Calculated properties

formula  symmetry  system  theory  remark  result
TaRuVN3  P3  -  GGA-PBEsol  -  density of states within about 0.4 eV of the Fermi level 0.568 states/eV per atom
monoclinic Pt₆VTiSc₄  C2/m  -  rMS-RPBEl  -  density of states within about 0.4 eV of the Fermi level 0.670 states/eV per atom; spin polarisation near the Fermi level 6.96 %; largest spin moment on one atom 2.381 μB
tetragonal NbTa₂C₃  P4/nmm  -  r2SCAN+SOC  -  density of states within about 0.4 eV of the Fermi level 0.294 states/eV per atom
monoclinic PbSnRh₁₀  C2/m  under uniaxial strain of +2% in the [100] direction  GGA-PBEsol  -  density of states within about 0.4 eV of the Fermi level 1.250 states/eV per atom; energy relative to the unstrained cell 3.968 meV/atom; uniaxial stress, positive in tension 4.191 GPa
Ti3Nb3Al2C4  P-3m1  -  optB88-vdW  -  density of states within about 0.4 eV of the Fermi level 0.326 states/eV per atom
tetragonal Al₆Co₄NbTa  I4/mmm  -  r2SCAN meta-GGA  -  density of states within about 0.4 eV of the Fermi level 0.485 states/eV per atom
tetragonal Ni₂RhTi  P4/mmm  -  GGA-PBEsol  -  density of states within about 0.4 eV of the Fermi level 0.809 states/eV per atom; spin polarisation near the Fermi level -9.97 %; highest zone-centre vibration of the computed cell 283.1 cm⁻¹; largest spin moment on one atom 0.150 μB
monoclinic Al₆WTaTi₄  C2/m  -  r2SCAN-L  -  density of states within about 0.4 eV of the Fermi level 0.659 states/eV per atom
orthorhombic CuAl  Cmmm  -  WC  -  density of states within about 0.4 eV of the Fermi level 0.289 states/eV per atom
orthorhombic Ru₄Sr₂Ge₂AsP  Amm2  -  r2SCAN meta-GGA  -  density of states within about 0.4 eV of the Fermi level 0.442 states/eV per atom
tetragonal Pt₂MnTi  I4/mmm  -  GGA-PBEsol  -  density of states within about 0.4 eV of the Fermi level 0.766 states/eV per atom; spin polarisation near the Fermi level -32.03 %; highest zone-centre vibration of the computed cell 266.2 cm⁻¹; largest spin moment on one atom 3.278 μB
orthorhombic AgCuW₁₀  Immm  -  GGA-PBEsol  -  density of states within about 0.4 eV of the Fermi level 0.859 states/eV per atom; shear modulus (Hill average) 70.03 GPa; Young's modulus (Hill average) 194.0 GPa; highest zone-centre vibration of the computed cell 207.6 cm⁻¹; energy of mixing from W5Ag and W5Cu in the Cmmm structure -0.089 meV/atom; Poisson's ratio (Hill average) 0.385
rhombohedral CdRh₂Ba  R3̄m  -  r2SCAN+SOC  -  density of states within about 0.4 eV of the Fermi level 0.705 states/eV per atom
monoclinic PtSSe  P2/m  -  rVV10  -  density of states within about 0.4 eV of the Fermi level 0.203 states/eV per atom
Zr3VRu4  Im-3m  -  LDA (VWN)  -  density of states within about 0.4 eV of the Fermi level 1.003 states/eV per atom; spin polarisation near the Fermi level 23.08 %; largest spin moment on one atom 0.524 μB
TiCrN  P4/nmm  -  GGA-PBEsol  -  density of states within about 0.4 eV of the Fermi level 0.544 states/eV per atom
orthorhombic NiMnYGe₂  F222  -  HSE06 hybrid DFT  -  density of states within about 0.4 eV of the Fermi level 0.243 states/eV per atom; spin polarisation near the Fermi level 2.36 %; largest spin moment on one atom 4.051 μB
tetragonal AuNb  P4/mmm  -  HSE06 hybrid DFT  -  density of states within about 0.4 eV of the Fermi level 0.604 states/eV per atom
tetragonal Pd₄Ru₂Sc₃Zr₃  I4/mmm  -  r2SCAN meta-GGA  -  density of states within about 0.4 eV of the Fermi level 0.633 states/eV per atom
tetragonal Ni₂AgSi  I4/mcm  -  optB86b-vdW  -  density of states within about 0.4 eV of the Fermi level 0.506 states/eV per atom
cubic GaAlY₆N₂  Fm3̄m  -  GGA-PBEsol  -  density of states within about 0.4 eV of the Fermi level 0.374 states/eV per atom; shear modulus (Hill average) 71.04 GPa; Young's modulus (Hill average) 170.8 GPa; highest zone-centre vibration of the computed cell 444.6 cm⁻¹; energy of mixing from Y3GaN and Y3AlN in the Pm-3m structure 0.394 meV/atom; Poisson's ratio (Hill average) 0.202
Sc3Ti3W2Zn4  I4/mmm  -  optB88-vdW  -  density of states within about 0.4 eV of the Fermi level 1.029 states/eV per atom; spin polarisation near the Fermi level -0.21 %; largest spin moment on one atom 0.722 μB
AlTa₃C₂ MAX phase  -  -  MS-PBEl  -  density of states within about 0.4 eV of the Fermi level 0.185 states/eV per atom
Ag10CoNi  I4/mmm  -  PBEsol+SOC  -  density of states within about 0.4 eV of the Fermi level 0.621 states/eV per atom; largest spin moment on one atom 1.735 μB; largest orbital moment on one atom, in size 0.155 μB
CoCN2  P63/mmc  -  PBEsol+SOC  -  density of states within about 0.4 eV of the Fermi level 0.464 states/eV per atom
monoclinic NbTiSe₄  P2/m  -  HSE06+D3(BJ)  -  density of states within about 0.4 eV of the Fermi level 0.366 states/eV per atom
tetragonal Rh₄MgCa₃N₄  I4/mmm  -  GGA-PBEsol  -  density of states within about 0.4 eV of the Fermi level 0.478 states/eV per atom; highest zone-centre vibration of the computed cell 819.5 cm⁻¹; energy of mixing from CaRhN and MgRhN in the P4/mmm structure 36.57 meV/atom
orthorhombic In₂Ge₂Ga₂Te₅Se  Amm2  -  WC  -  density of states within about 0.4 eV of the Fermi level 0.367 states/eV per atom
Ni3Sn  I4/mmm  -  r2SCAN meta-GGA  -  density of states within about 0.4 eV of the Fermi level 0.904 states/eV per atom
NbTiSi  I4/mmm  -  DFT-LDA  -  density of states within about 0.4 eV of the Fermi level 0.666 states/eV per atom
TaNbAgCl12  P1  -  rVV10  doubtful: the average over energy may be far from the value at the Fermi level itself, and can even change the other way  density of states within about 0.4 eV of the Fermi level 0.246 states/eV per atom
Al3Bi2SbO6  C2/m  -  r2SCAN meta-GGA  -  density of states within about 0.4 eV of the Fermi level 0.133 states/eV per atom; highest zone-centre vibration of the computed cell 617.9 cm⁻¹; energy of mixing from AlBiO2 and AlSbO2 in the C2/m structure -0.670 meV/atom